Calculated properties

amorphous InGaZnO₄ with a low mass density of 5.53 g cm⁻³, O atom (bonded to 2 In, 1 Ga and 1 Zn; 3.62 Å from the defect) at interstitial H (charge +1; as a hydroxyl; nearest metals Zn at 2.5 Å, Ga at 2.7 Å, In at 2.8 Å, Zn at 2.9 Å and Zn at 3.0 Å) | LAK on r2SCAN geometries (remark: such values missed their lab check; a learned potential made the glass) | ¹⁷O quadrupole coupling constant (C_Q): 3.33 MHz